| Crystal | Space group | Case | Functional | Remark | Result |
|---|---|---|---|---|---|
| beta-silicon nitride | - | C interstitial defect, total magnetization (μB): 1 for q = +1, 2 for q = 0, metastable minimum for q = 0 | r2SCAN + one-dimensional multiphonon theory with HSE06 coupling | from an extrapolated curve; near or past the s-wave limit, so it only shows fast capture; such values missed their lab check badly, and real capture can be far faster | direct multiphonon capture cross-section at 300 K (electron capture at charge +1) 6.9e-13 cm² |
| 4H-silicon carbide | - | Ta interstitial defect, overall spin moment 0 μB when the defect charge is +3, 1 μB when it is +2 | HISS + one-dimensional multiphonon theory with HSE06 coupling | from an extrapolated curve; other routes probably dominate; such values missed their lab check badly, and real capture can be far faster | direct multiphonon capture cross-section at 300 K (electron capture at charge +3) 3.5e-24 cm² |
| baddeleyite-type hafnium oxide | - | complex formed by a H interstitial defect and a H interstitial defect, total magnetization (μB): 1 for q = -1, 0 for q = -2, metastable minimum for q = -1 | DD-r2SCAN + one-dimensional multiphonon theory with HSE06 coupling | one charge is never the lowest (negative U); it has rearranged away from the named sites; the pair isn't bound at some charges; the carrier changes its orbital on the way; the host also self-traps holes; from an extrapolated curve; other routes probably dominate; depends on where the coupling is taken; such values missed their lab check badly, and real capture can be far faster | direct multiphonon capture cross-section at 300 K (hole capture at charge -2) 1e-17 cm² |
| InGaZnO4 (IGZO) | P2/m, monoclinic | Os incorporated on the Ga sublattice, no cation disorder, net spin moment per supercell 2 μB in charge state +1 and 3 μB in charge state 0 | HSE06 + one-dimensional multiphonon theory | a lower electronic state was found; such values missed their lab check badly, and real capture can be far faster | direct multiphonon capture cross-section at 300 K (hole capture at charge 0) 6.3e-23 cm²; direct multiphonon capture cross-section at 150 K (hole capture at charge 0) 3.2e-24 cm²; direct multiphonon capture cross-section at 450 K (hole capture at charge 0) 9.4e-22 cm²; direct multiphonon capture coefficient at 300 K (hole capture at charge 0) 5.1e-16 cm³/s; activation energy of the capture cross-section near 300 K (hole capture at charge 0) 0.16 eV |
| wurtzite gallium nitride | P6_3mc, hexagonal | Co interstitial defect, overall spin moment 3 μB when the defect charge is +2, 2 μB when it is +1 | HSE06 + one-dimensional multiphonon theory | other routes probably dominate; such values missed their lab check badly, and real capture can be far faster | direct multiphonon capture cross-section at 300 K (electron capture at charge +2) 9.9e-22 cm²; direct multiphonon capture cross-section at 150 K (electron capture at charge +2) 3.2e-22 cm²; direct multiphonon capture cross-section at 450 K (electron capture at charge +2) 5.8e-21 cm²; direct multiphonon capture coefficient at 300 K (electron capture at charge +2) 2.6e-14 cm³/s; activation energy of the capture cross-section near 300 K (electron capture at charge +2) 0.09 eV |
| diamond cubic silicon | - | complex formed by Au on a lattice site and a H interstitial defect, overall spin moment 1 μB when the defect charge is -1, 0 μB when it is -2 | HISS + one-dimensional multiphonon theory with HSE06 coupling | such values missed their lab check badly, and real capture can be far faster | direct multiphonon capture cross-section at 300 K (electron capture at charge -1) 3.2e-17 cm² |